Simulation summary

crystal  space group  case  theory  remark  result
Ge5SSe2Te2  R3m  -  B3PW91  -  theoretical band gap Eg 0.90 eV
Ga4P2AsSb  P-4m2  -  DFT (PBEsol)  -  harmonic mean of the directional hole effective masses 0.108 m₀; Voigt–Reuss–Hill shear modulus 43.13 GPa; aggregate Young's modulus Y (VRH) 107.5 GPa; C11 137.8 GPa; C12 24.52 GPa
SnPtS4  Imma  -  DFT (PBEsol)  -  CBM effective mass 0.43 m₀
ScTiPd2  P4/mmm  -  r2SCAN meta-GGA  -  near-Fermi-level density of states (DOS, window half-width ≈ 0.2 eV) 1.087 states/eV per atom; mean magnitude of the group velocity on the Fermi surface 3.396 10⁵ m/s; Drude plasma energy ħω_p averaged over directions 5.075 eV; ωp (basal plane) 5.418 eV; free-carrier plasma energy in the c direction 4.308 eV; bulk resistivity × MFP, directional mean 7.821 10⁻¹⁶ Ω m²
Mg4Sc4ZnCu  Cmmm  -  r2SCAN+rVV10  doubtful: it includes the strain energy of another functional's geometry  excess enthalpy over a mechanical mixture of I4/mmm Mg2Sc2Cu and I4/mmm Mg2Sc2Zn 7.048 meV per atom
Heusler TiRu2Sn  Fm-3m  -  r2SCAN meta-GGA  -  ΔHf -0.65 eV atom⁻¹
TiTaAl2  Cmmm  -  r2SCAN meta-GGA  -  ΔHf -0.38 eV atom⁻¹
MnRhCoSi  F-43m  -  DFT (PBEsol)  -  near-Fermi-level density of states (DOS, window half-width ≈ 0.2 eV) 0.277 states/eV per atom; mean magnitude of the group velocity on the Fermi surface 5.797 10⁵ m/s; spin polarization near the Fermi level 84.41 %; Voigt–Reuss–Hill shear modulus 91.52 GPa; aggregate Young's modulus Y (VRH) 243.2 GPa; C11 319.8 GPa
In2Al5P7  R3m  -  PET-MAD-S 1.6 (machine-learned potential)  without LO-TO splitting  highest phonon wavenumber at q = 0 (without LO–TO splitting) 475 1/cm
Cs2LiIrO6  Fm-3m  -  r2SCAN meta-GGA  doubtful  harmonic mean of the directional hole effective masses 5.419 m₀
La2FeZnO6  R-3  -  HSE06 hybrid DFT  without LO-TO splitting  highest phonon wavenumber at q = 0 (without LO–TO splitting) 707 1/cm
Ti3InZn2  P4/mmm  -  PET-OMAD-S (machine-learned potential)  -  minimum optical phonon frequency ω_min at the Γ point (imaginary modes negative) 88.85 1/cm
Ca2AlNO2  Cmc2_1  -  r2SCAN meta-GGA  without LO-TO splitting  highest phonon wavenumber at q = 0 (without LO–TO splitting) 821 1/cm
W  Pm-3n  +1.5% biaxial strain in the (001) plane  AM05  -  near-Fermi-level density of states (DOS, window half-width ≈ 0.2 eV) 0.312 states/eV per atom; E_strained − E_unstrained 15.36 meV per atom; mean in-plane stress σ∥ (positive = tensile) 10.28 GPa
MgPo (magnesium polonide)  F-43m  -  SOGGA11  -  static εr 8.1
Pb4SSe2Te  R3m  -1.5% (11-20) biaxial strain  GFN1-xTB (tight binding)  -  minimum optical phonon frequency ω_min at the Γ point (imaginary modes negative) -36.04 1/cm
In2GaP2As  Cm  -  r2SCAN meta-GGA  -  CBM effective mass 0.07 m₀
KAgAsCl6  C2  -  DFT-LDA  doubtful: it includes the strain energy of another functional's geometry  ΔHf -0.98 eV atom⁻¹
BaCaAg4Si4  Cmmm  -  r2SCAN meta-GGA  -  minimum optical phonon frequency ω_min at the Γ point (imaginary modes negative) 69.95 1/cm
MnCoSe2  P-4m2  -  optB86b-vdW  doubtful  minimum optical phonon frequency ω_min at the Γ point (imaginary modes negative) 118.8 1/cm
MoAg  P2_1/m  -  SCAN  -  near-Fermi-level density of states (DOS, window half-width ≈ 0.2 eV) 0.489 states/eV per atom
PbAg2Se2  P-3m1  -  r2SCAN meta-GGA  -  D_calc 7.830 g/cc; mean nearest-neighbor separation 2.809 Å; lattice constant a 4.401 Å; lattice constant c 7.345 Å; mean distance between the lead site and the 6 closest atoms 3.085 Å
K2NaH3F6  C2/m  -  r2SCAN+D4  -  CBM effective mass 0.64 m₀
CdZn2S2Se  C222  -  DFT (PBEsol)  -  ΔHf -0.58 eV atom⁻¹